Simulation summary

Compound  Symmetry  Case  Method  Remark  ω_max(Γ) [1/cm]
CdCs2K2P2  #166  -  PET-MAD-S 1.6 (machine-learned potential)  without LO-TO splitting  342
Ba3Lu4O9  #155  +2% biaxial strain in the (0001) plane  r2SCAN  without LO-TO splitting  665